| Compound | Symmetry | Method | Result |
|---|---|---|---|
| tetragonal MoNb<sub>2</sub>Si<sub>2</sub> | P4/mbm | PET-MAD-S 1.6 (machine-learned potential) | heat of formation -0.61 eV per atom |
| orthorhombic Mo<sub>6</sub>NbW | Amm2 | PET-OMAD-S (machine-learned potential) | lowest Γ-point phonon frequency excluding acoustic modes (imaginary reported as negative) 143.5 cm^-1 |